1. orthorhombic C3N (space group Cmmm), Si at the C position (SiC) (site 2 of 2), 1 in every 24 substituted: LDA computed gap between filled and empty levels 0.023 eV
2. monoclinic Pb3TiO5 (space group P2_1), Al at the Pb position (AlPb) (site 2 of 3), 1 in every 12 substituted: r²SCAN lattice constant a 5.490 Å, lattice constant b 10.74 Å, lattice constant c 5.562 Å, mean distance from the doped site to its 4 nearest neighbours 2.067 Å, change in volume per atom 0.624 %